Simulation summary

Task: estimate the r2SCAN+rVV10 result for a Pca2_1 HfO₂ (010) slab in vacuum (6 cation layers) (polar axis c, 2×1 cell, bare, doped with 1 Si for Hf per 53 Å² cell, dopants in the second cation layer at the face with the higher vacuum level before doping) (remark: not checked against measurements).
Answer: avg. effective CN of Si 5.9, avg. bond length (Si) 1.818 Å, mean Bader charge q_B of silicon 3.23 e and average change in host bond vectors far from the dopant sites 0.02 Å